Formula  Space group  Functional  Result
NaCaI3  Pnma  r2SCAN+rVV10  average effective mass of the heavier carrier 1.28 m_0; heavier-to-lighter carrier mean effective mass ratio 1.59
KNbS₂  P6₃/mmc, No. 194  r2SCAN  average effective mass of the heavier carrier 0.86 m_0
BeGa₂Se₄  I4̄2m, No. 121  r2SCAN  average effective mass of the heavier carrier 0.71 m_0
Li₂HfBr₆  C2/m, No. 12  r2SCAN+rVV10  average effective mass of the heavier carrier 1.92 m_0; heavier-to-lighter carrier mean effective mass ratio 1.17
BaSbO₃  Fm3̄m, No. 225  r2SCAN  average effective mass of the heavier carrier 0.62 m_0
2H-LiNbS₂  -  r2SCAN+rVV10  average effective mass of the heavier carrier 0.61 m_0
BaCu₂SnSe₄  Ama2, No. 40  r2SCAN  average effective mass of the heavier carrier 1.49 m_0
orthorhombic CaZrO3  Pnma  r2SCAN  average effective mass of the heavier carrier 2.71 m_0; heavier-to-lighter carrier mean effective mass ratio 2.72
NaCuHfSe₂S  Cmcm, No. 63  r2SCAN  average effective mass of the heavier carrier 0.54 m_0
vacancy-ordered double perovskite Cs₂HfI₆  -  r2SCAN+rVV10  average effective mass of the heavier carrier 1.22 m_0; heavier-to-lighter carrier mean effective mass ratio 1.10
HfSnS₃  Pnma, No. 62  r2SCAN+rVV10  average effective mass of the heavier carrier 0.75 m_0
BaS3  P-421m  r2SCAN+rVV10  average effective mass of the heavier carrier 1.52 m_0